{"compound": "cubic diamond (carbon)", "system": "(C_i + B_C) complex, charge 0, spin 1/2, about Cs symmetry, nucleus: C with 4 C at 1.44 to 1.58 Å, 2.2 Å from the atom with the most spin, mean of 2 alike", "method": "HSE06", "¹³C hyperfine tensor eigenvalue with the smallest absolute value [MHz]": 63.7, "¹³C hyperfine tensor eigenvalue with the second-largest absolute value [MHz]": 65.0, "largest-magnitude principal value of the ¹³C hyperfine tensor [MHz]": 83.2, "core-polarization contribution to the ¹³C isotropic hyperfine coupling constant [MHz]": -4.94}
{"compound": "3C-SiC", "space_group": "F-43m", "system": "Al on Si's site next to B on Si's site, 3C polytype, charge -1, spin 1/2, about Cs symmetry, nucleus: C with 3 Si at 1.85 to 1.87 Å and 1 Al at 1.98 Å, 3.39 Å from the atom with the most spin", "method": "HSE06", "¹³C hyperfine tensor eigenvalue with the smallest absolute value [MHz]": 1.06, "¹³C hyperfine tensor eigenvalue with the second-largest absolute value [MHz]": 1.11, "largest-magnitude principal value of the ¹³C hyperfine tensor [MHz]": 11.7, "core-polarization contribution to the ¹³C isotropic hyperfine coupling constant [MHz]": -3.73}